DFT results

| Compound | Space group | Case | Functional | ΔHf [eV/atom] |
|---|---|---|---|---|
| hexagonal KYPt2As2 | P63/mmc, No. 194 | nonmagnetic calculation | r²SCAN | -0.98 |
| YCrN2 | R-3m | - | r²SCAN | -1.30 |